* V_O + N near the interface of a-HfO2 on a-InGa3Zn2O8, 1.4 angstroms inside the InGa3Zn2O8 (amorphous) from interface 1: hybrid DFT (HSE06) (remark: one site in one model; the glass itself may hold the carrier; the passivant doesn't stay bonded at the defect; includes a wider rearrangement of the stack; its depth differs with its charge; this method missed its lab check) trap energy E_T − E_V for the +5/+4 transition, with respect to the a-InGa3Zn2O8 valence band 2.48 eV, trap energy E_T − E_V for the +4/+1 transition, with respect to the a-InGa3Zn2O8 valence band 2.59 eV